First-principles data

* In2GaAl3N6 [Cm], -0.8% uniaxial strain along [010]: PBEsol average electron effective mass 0.19 m_e
* InAl₃P₂As₂ [Pmm2, orthorhombic], +0.8% uniaxial strain along [100]: PBE average electron effective mass 0.31 m_e
* ordered ZnSe₀.₈Te₀.₂ [Imm2, orthorhombic]: PBEsol average electron effective mass 0.09 m_e
* HfPtS₄ [P2/m, monoclinic]: PBE average electron effective mass 0.44 m_e
* HgZn₅Te₆ [Cm, monoclinic]: PBEsol average electron effective mass 0.06 m_e
* Sc2InAlN4 [P2/m]: PBE average electron effective mass 0.51 m_e
* WSSe [P-6m2, hexagonal]: PBE+D3(BJ) (remark: doubtful) average electron effective mass 0.44 m_e
* GaAl₂As₃ [Cc, monoclinic]: PBE+D3(BJ) (remark: doubtful) average electron effective mass 0.09 m_e
* defect chalcopyrite HgIn₂Te₄: PBEsol average electron effective mass 0.06 m_e
* KLaZr2O6 [I-42m], -1.2% biaxial strain in the (001) plane: PBEsol average electron effective mass 1.23 m_e
* LaScIn₂O₆ [R32, rhombohedral]: PBEsol average electron effective mass 0.51 m_e
* K3MoI6 [Fm-3m]: PBE (remark: doubtful) average electron effective mass 1.36 m_e
* half-Heusler TaFeSb [F-43m, cubic], -3% uniaxial strain along [110]: PBE (remark: doubtful) average electron effective mass 0.33 m_e
* ordered CdTe₀.₅S₀.₅ [P-4m2, tetragonal]: PBE average electron effective mass 0.06 m_e
* Ag₂In₂GeS₆ [Cc, monoclinic], +1.12% shear strain between [010] and [001]: LDA average electron effective mass 0.16 m_e
* rocksalt lithium chloride [Fm-3m, cubic]: r²SCAN average electron effective mass 0.48 m_e
* LaCuHf2O6 [P4/mmm], on the lattice of LaCuTi2O6: revPBE average electron effective mass 0.45 m_e
* SrBaHfTiO₆ [P4/mmm, tetragonal], on the lattice of SrBaHfZrO6: PBEsol average electron effective mass 0.69 m_e
* Al₂BN₃ [P6₃mc, hexagonal]: LDA average electron effective mass 0.50 m_e
* SiGe [P-3m1], -4.5% uniaxial strain along [0001]: r²SCAN (remark: doubtful) average electron effective mass 0.17 m_e
* In3Se2S, sheet: PBE average electron effective mass 0.20 m_e
* Ga₂B₃P₅ [Imm2, orthorhombic], +2.4% uniaxial strain along [001], other dimensions held: PBE (remark: doubtful: the gap is so narrow that the bands may be inverted) average electron effective mass 0.33 m_e
* ilmenite nickel titanate [R-3, rhombohedral], -2.4% uniaxial strain along [1-100]: PBE (remark: doubtful) average electron effective mass 2.48 m_e
* In₄GaBP₆ [Cm, monoclinic]: PBEsol average electron effective mass 0.14 m_e